PuCsHBr6 in P1 / r2SCAN+U / largest spin magnetic moment in an atom-centered sphere: 4.00 μB
ScCu2Sb2O4Se2 in I4/mmm / r2SCAN+rVV10 / intensity reflection coefficient at 450 nm: 30 % / intensity reflection coefficient at 550 nm: 31 % / intensity reflection coefficient at 633 nm: 29 % / intensity reflection coefficient at 650 nm: 28 %
PuAuBaS3 in Cmcm / r²SCAN / Bader volume averaged over Ba sites: 26.4 Å^3 / Bader volume averaged over Au sites: 22.1 Å^3 / Bader volume averaged over Pu sites: 19.9 Å^3 / Bader volume averaged over S sites: 27.1 Å^3
Sn2Ti5N3 in R-3m / r²SCAN / electric field gradient Vzz at Sn: -26.8 ×10²¹ V/m² / quadrupole asymmetry parameter for tin: 0.00
ZnCoMg4 in I4/mcm / r²SCAN / calculated VBM–CBM gap: 0.0 eV
Al4Pt2Sc in Pnma / r²SCAN / real dielectric function ε1(633 nm): -2.6 / Im(ε) at 633 nm: 17
GdCa3Sb3 in Cc / r2SCAN+rVV10 / calculated direct gap Eg^dir: 0.95 eV / calculated band gap in the presence of spin-orbit coupling: 0.52 eV
ZnIr3La2As4 in P-4m2 / r²SCAN / perceptual lightness L*: 70 / CIELAB a*: 3 / CIELAB b* (+ yellow, − blue): 1 / C*: 3
LAO in Imma / r²SCAN / ⟨q_Bader⟩(La): 2.15 e / ⟨q_Bader⟩(Al): 2.59 e / ⟨q_Bader⟩(O): -1.58 e
Al2Sc in P63/mmc / r²SCAN / C11: 201 GPa / C12: 39.0 GPa / C13: 50.3 GPa / C33: 173 GPa / C44: 71.8 GPa
AgBaP in Cmcm / r2SCAN+rVV10 / calculated direct gap Eg^dir: 0.32 eV
C2H8Li2N10O3 in P-1 / r2SCAN+rVV10 / rate of change of the band gap with pressure: -44.3 meV/GPa / calculated derivative of the band gap with respect to ln V: 1.19 eV / calculated logarithmic volume derivative of the minimum direct bandgap: 1.14 eV / bulk modulus: 26.8 GPa
LiAg2AuBr6 in P1 / r2SCAN+rVV10 / E above hull: 56 meV/atom / cohesive energy per atom: 2.62 eV atom⁻¹ / mass density: 5.61 g/cm3 / E_form (SOC): -0.551 eV atom⁻¹
Ga2Ni7Y3 in R-3m / r²SCAN / formation energy from the elements: -0.5 eV atom⁻¹
maricite-type sodium nickel phosphate / r2SCAN+U / absolute value of the nuclear quadrupole coupling constant of nickel: 32.5 MHz / highest-frequency Ni NQR line: 18.7 MHz / electric field gradient Vzz at P: 0.75 ×10²¹ V/m² / quadrupole asymmetry parameter for phosphorus: 0.80
Ni2Y3Ge4 in C2/m / r²SCAN / bulk modulus B0: 99 GPa
Bi3Sn3Ca2 in P-62m / r2SCAN+rVV10 / ρ × λ (worst axis): 40.0 ×10⁻¹⁶ Ω m²
ordered Mg0.5Cd0.5S in P-4m2 / HSE / calculated VBM–CBM gap: 3.1 eV
Ag3AsSe4 in Pmn21 / r2SCAN+rVV10 / electric field gradient Vzz at As: 0.45 ×10²¹ V/m² / quadrupole asymmetry parameter for arsenic: 0.82 / absolute value of the nuclear quadrupole coupling constant of arsenic: 3.42 MHz / highest-frequency As NQR line: 1.89 MHz
PdNa2P in Cmcm / r²SCAN / ρ × λ (worst axis): 99.3 ×10⁻¹⁶ Ω m² / spin polarization of the current: -28 %
AlRh12Fe3 in P4/mmm / r²SCAN / calculated VBM–CBM gap: 0.0 eV
Ni4Y2GeP3 in P4mm / r²SCAN / elastic shear modulus: 83.7 GPa / Young's modulus: 211 GPa / Poisson's coefficient ν: 0.26 / mass density: 6.67 g/cm3 / bulk modulus: 148 GPa / universal anisotropy factor AU: 0.24
BaV2O10As2 in Cc / r2SCAN+U / Bader volume averaged over Ba sites: 24.6 Å^3 / Bader volume averaged over V sites: 7.5 Å^3 / Bader volume averaged over As sites: 7.5 Å^3 / Bader volume averaged over O sites: 14.2 Å^3
Rh4CoY5 in P4/mmm / r²SCAN / hyperbolic bandwidth: 0.00 eV / average interband contribution to Im(ε) in the 800–2500 nm range: 37
Pt5La2Si in Imm2 / r²SCAN / NN Pt–Si separation: 2.34 angstrom / NN La–Pt separation: 2.91 angstrom
anti-CdI2-type tantalum hemicarbide / r²SCAN / ωp: 3.80 eV / r.m.s. Fermi speed: 6.04 ×10⁵ m/s / ρ·λ: 22.4 ×10⁻¹⁶ Ω m² / minimum unscreened plasma frequency: 3.64 eV / maximum plasma frequency: 4.09 eV / best-axis ρλ: 19.6 ×10⁻¹⁶ Ω m²
InCu4Sc5 in P4/mmm / r²SCAN (remark: metallic, and in good metals electrons carry most of the heat) / B/G ratio: 2.02 / longitudinal sound velocity: 5.24 km s⁻¹ / transverse sound velocity: 2.86 km s⁻¹ / average sound speed v_avg: 3.19 km s⁻¹ / Debye temperature: 362 K / κ_min: 0.89 W/m·K
C11H20N2O4 in P-1 / r2SCAN+rVV10 / electron density-of-states effective mass: 1.6 m₀ / effective density of states for electrons at T = 300 K: 5.1e+19 per cm³ / energy distance from the lowest conduction band to the next: 0.20 eV / hole effective mass mp*: 6.7 m₀ / density of states effective mass of holes: 5.4 m₀ / 300 K effective density of valence-band states NV: 3.1e+20 per cm³
SnRhCoSc in F-43m / r²SCAN / atomic volume: 16 A^3/atom
In4NiYb in Cmcm / r²SCAN / Yb 5d PDOS at EF (states/eV/Yb atom): 0.34 / Yb 4f PDOS at EF (states/eV/Yb atom): 0.86 / Ni 3d PDOS at EF (states/eV/Ni atom): 0.35 / In 5s PDOS at EF (states/eV/In atom): 0.055 / In 5p PDOS at EF (states/eV/In atom): 0.23
U2BiN2 in I4/mmm / r²SCAN / perceptual lightness L*: 73 / CIELAB a*: -4 / CIELAB b* (+ yellow, − blue): 2 / C*: 4
dysprosium niobate in I41/a / r²SCAN / electric field gradient Vzz at Nb: 8.33 ×10²¹ V/m² / quadrupole asymmetry parameter for niobium: 0.00 / absolute value of the nuclear quadrupole coupling constant of niobium: 64.4 MHz / highest-frequency Nb NQR line: 10.7 MHz / electric field gradient Vzz at O: 1.54 ×10²¹ V/m² / quadrupole asymmetry parameter for oxygen: 0.15